Calculated properties

rev-vdW-DF2 gives Zr(cyclo[C(CH3)CHCCHCH])(MeCp) adsorbed on Al-terminated D023-ZrAl3(110) (remark: an adsorbate's ring lies on the surface, and has nearly left its metal) a minimum bond length from adsorbed-species zirconium to surface aluminum of 2.84 Å, a minimum bond length from adsorbed-species carbon to surface aluminum of 2.12 Å, a longest Zr-C bond length in the adsorbate of 2.54 Å and a longest C-C bond length in the adsorbate of 1.50 Å.